Simulation summary

Formula, Symmetry, Theory, Result
monoclinic ordered CuGaTe1.5S0.5, C2, r2SCAN+rVV10, magnitude of the Ga quadrupole coupling constant 3.50 MHz; highest nuclear quadrupole resonance frequency of gallium 1.96 MHz; principal component of the electric field gradient at the sulfur site -6.78 ×10²¹ V/m²; S quadrupolar asymmetry parameter ηQ 0.90; magnitude of the S quadrupole coupling constant 11.4 MHz; highest nuclear quadrupole resonance frequency of sulfur 6.41 MHz
monoclinic CsMnMo2O8, C2/m, r2SCAN+U, magnitude of the Mn quadrupole coupling constant 36.6 MHz; highest nuclear quadrupole resonance frequency of manganese 11.0 MHz; principal component of the electric field gradient at the molybdenum site 1.02 ×10²¹ V/m²; Mo quadrupolar asymmetry parameter ηQ 0.15; magnitude of the Mo quadrupole coupling constant 0.544 MHz; highest nuclear quadrupole resonance frequency of molybdenum 0.162 MHz
monoclinic InSbTe2, P2_1/m, r2SCAN+rVV10, magnitude of the Sb quadrupole coupling constant 109 MHz; highest nuclear quadrupole resonance frequency of antimony 32.7 MHz
Pd2AuGa, P4/mmm, r2SCAN meta-GGA, magnitude of the Ga quadrupole coupling constant 6.68 MHz; highest nuclear quadrupole resonance frequency of gallium 3.34 MHz
tetragonal TaCoNi6, P4/mmm, r2SCAN meta-GGA, magnitude of the Co quadrupole coupling constant 40.5 MHz; highest nuclear quadrupole resonance frequency of cobalt 8.62 MHz
β-NaCaAlF6, -, r2SCAN meta-GGA, magnitude of the Ca quadrupole coupling constant 0.983 MHz; highest nuclear quadrupole resonance frequency of calcium 0.210 MHz
tetragonal Ca2NiIr3Si4, P-4m2, r2SCAN meta-GGA, magnitude of the Ni quadrupole coupling constant 3.02 MHz; highest nuclear quadrupole resonance frequency of nickel 1.51 MHz
tetragonal Co2RuInC, P4/mmm, r2SCAN meta-GGA, magnitude of the Ru quadrupole coupling constant 77.4 MHz; highest nuclear quadrupole resonance frequency of ruthenium 23.2 MHz; principal component of the electric field gradient at the indium site 7.16 ×10²¹ V/m²; In quadrupolar asymmetry parameter ηQ 0.00; magnitude of the In quadrupole coupling constant 134 MHz; highest nuclear quadrupole resonance frequency of indium 22.3 MHz
monoclinic Li4AlNbO6, C2, r2SCAN meta-GGA, magnitude of the Nb quadrupole coupling constant 34.9 MHz; highest nuclear quadrupole resonance frequency of niobium 5.78 MHz
tetragonal CaMgPdGe2, I-4m2, r2SCAN meta-GGA, magnitude of the Mg quadrupole coupling constant 0.949 MHz; highest nuclear quadrupole resonance frequency of magnesium 0.285 MHz; principal component of the electric field gradient at the palladium site -0.92 ×10²¹ V/m²; Pd quadrupolar asymmetry parameter ηQ 0.00; magnitude of the Pd quadrupole coupling constant 14.6 MHz; highest nuclear quadrupole resonance frequency of palladium 4.39 MHz
tetragonal Mn2TiGa, P4/mmm, r2SCAN meta-GGA, magnitude of the Ti quadrupole coupling constant 10.9 MHz; highest nuclear quadrupole resonance frequency of titanium 2.33 MHz; principal component of the electric field gradient at the gallium site 3.04 ×10²¹ V/m²; Ga quadrupolar asymmetry parameter ηQ 0.00; magnitude of the Ga quadrupole coupling constant 12.6 MHz; highest nuclear quadrupole resonance frequency of gallium 6.29 MHz
tetragonal Sr2LaPd, P4/nmm, r2SCAN meta-GGA, magnitude of the Pd quadrupole coupling constant 70.1 MHz; highest nuclear quadrupole resonance frequency of palladium 21.0 MHz
tetragonal Tl2GeI2Cl2, I4/mmm, r2SCAN+rVV10, magnitude of the Cl quadrupole coupling constant 24.0 MHz; highest nuclear quadrupole resonance frequency of chlorine 12.0 MHz
ScCoIr2B, P4/mmm, r2SCAN meta-GGA, magnitude of the Co quadrupole coupling constant 42.7 MHz; highest nuclear quadrupole resonance frequency of cobalt 9.15 MHz; principal component of the electric field gradient at the boron site 0.48 ×10²¹ V/m²; B quadrupolar asymmetry parameter ηQ 0.00; magnitude of the B quadrupole coupling constant 0.473 MHz; highest nuclear quadrupole resonance frequency of boron 0.237 MHz
trigonal Rb3ScNb2O8, P-3m1, r2SCAN meta-GGA, magnitude of the Nb quadrupole coupling constant 19.5 MHz; highest nuclear quadrupole resonance frequency of niobium 3.25 MHz
cubic K2EuIO6, Fm-3m, r2SCAN meta-GGA, magnitude of the I quadrupole coupling constant 2.75 MHz; highest nuclear quadrupole resonance frequency of iodine 0.826 MHz; principal component of the electric field gradient at the oxygen site 14.3 ×10²¹ V/m²; O quadrupolar asymmetry parameter ηQ 0.04; magnitude of the O quadrupole coupling constant 8.88 MHz; highest nuclear quadrupole resonance frequency of oxygen 2.66 MHz
monoclinic Ag2ZnAl, Cm, r2SCAN meta-GGA, magnitude of the Al quadrupole coupling constant 2.03 MHz; highest nuclear quadrupole resonance frequency of aluminum 0.596 MHz
tetragonal V2CrNi, P4/mmm, r2SCAN meta-GGA, magnitude of the Cr quadrupole coupling constant 5.34 MHz; highest nuclear quadrupole resonance frequency of chromium 2.67 MHz; principal component of the electric field gradient at the nickel site -1.30 ×10²¹ V/m²; Ni quadrupolar asymmetry parameter ηQ 0.00; magnitude of the Ni quadrupole coupling constant 5.09 MHz; highest nuclear quadrupole resonance frequency of nickel 2.55 MHz
trigonal LaTiSbO6, P-31c, r2SCAN meta-GGA, magnitude of the Ti quadrupole coupling constant 7.08 MHz; highest nuclear quadrupole resonance frequency of titanium 1.52 MHz; principal component of the electric field gradient at the antimony site 1.67 ×10²¹ V/m²; Sb quadrupolar asymmetry parameter ηQ 0.00; magnitude of the Sb quadrupole coupling constant 22.0 MHz; highest nuclear quadrupole resonance frequency of antimony 6.59 MHz
triclinic SrLa2P2N6, P-1, r2SCAN meta-GGA, magnitude of the La quadrupole coupling constant 41.9 MHz; highest nuclear quadrupole resonance frequency of lanthanum 8.08 MHz; principal component of the electric field gradient at the phosphorus site 10.2 ×10²¹ V/m²; P quadrupolar asymmetry parameter ηQ 0.30
orthorhombic NaGaF4, Pbcn, r2SCAN meta-GGA, magnitude of the Ga quadrupole coupling constant 39.1 MHz; highest nuclear quadrupole resonance frequency of gallium 19.5 MHz
Zr2InN, P63/mmc, r2SCAN meta-GGA, magnitude of the In quadrupole coupling constant 453 MHz; highest nuclear quadrupole resonance frequency of indium 75.5 MHz; principal component of the electric field gradient at the nitrogen site -0.13 ×10²¹ V/m²; N quadrupolar asymmetry parameter ηQ 0.00; magnitude of the N quadrupole coupling constant 0.062 MHz; highest nuclear quadrupole resonance frequency of nitrogen 0.047 MHz
hexagonal Ba3V2O3S4, P6_3, r2SCAN meta-GGA, magnitude of the O quadrupole coupling constant 0.937 MHz; highest nuclear quadrupole resonance frequency of oxygen 0.263 MHz
orthorhombic Sc2ZnS, Cmcm, r2SCAN meta-GGA, magnitude of the S quadrupole coupling constant 4.15 MHz; highest nuclear quadrupole resonance frequency of sulfur 2.13 MHz
orthorhombic LaCu4Al, Cmmm, r2SCAN meta-GGA, magnitude of the Al quadrupole coupling constant 1.91 MHz; highest nuclear quadrupole resonance frequency of aluminum 0.569 MHz
tetragonal Rb2NbOF5, I4mm, r2SCAN meta-GGA, magnitude of the Nb quadrupole coupling constant 84.6 MHz; highest nuclear quadrupole resonance frequency of niobium 14.1 MHz; principal component of the electric field gradient at the oxygen site -5.51 ×10²¹ V/m²; O quadrupolar asymmetry parameter ηQ 0.00; magnitude of the O quadrupole coupling constant 3.41 MHz; highest nuclear quadrupole resonance frequency of oxygen 1.02 MHz
triclinic NiHI3, P-1, r2SCAN+U+rVV10, magnitude of the H quadrupole coupling constant 0.074 MHz; highest nuclear quadrupole resonance frequency of hydrogen 0.056 MHz
orthorhombic Lu2Ni2In, Cmmm, r2SCAN meta-GGA, magnitude of the Ni quadrupole coupling constant 21.4 MHz; highest nuclear quadrupole resonance frequency of nickel 11.2 MHz; principal component of the electric field gradient at the indium site -14.5 ×10²¹ V/m²; In quadrupolar asymmetry parameter ηQ 0.21; magnitude of the In quadrupole coupling constant 271 MHz; highest nuclear quadrupole resonance frequency of indium 45.0 MHz
triclinic C5H12CuIN2S, P-1, r2SCAN+rVV10, magnitude of the S quadrupole coupling constant 35.3 MHz; highest nuclear quadrupole resonance frequency of sulfur 17.8 MHz; principal component of the electric field gradient at the iodine site 21.6 ×10²¹ V/m²; I quadrupolar asymmetry parameter ηQ 0.13; magnitude of the I quadrupole coupling constant 360 MHz; highest nuclear quadrupole resonance frequency of iodine 107 MHz
CaV(CO3)2, R-3, r2SCAN+U, magnitude of the O quadrupole coupling constant 7.63 MHz; highest nuclear quadrupole resonance frequency of oxygen 2.05 MHz
tetragonal Ti4Nb2In2C, I4/mmm, r2SCAN meta-GGA, magnitude of the Nb quadrupole coupling constant 131 MHz; highest nuclear quadrupole resonance frequency of niobium 21.8 MHz; principal component of the electric field gradient at the indium site 0.81 ×10²¹ V/m²; In quadrupolar asymmetry parameter ηQ 0.00; magnitude of the In quadrupole coupling constant 15.2 MHz; highest nuclear quadrupole resonance frequency of indium 2.53 MHz
CaPd6Al12, R-3m, r2SCAN meta-GGA, magnitude of the Pd quadrupole coupling constant 34.1 MHz; highest nuclear quadrupole resonance frequency of palladium 9.37 MHz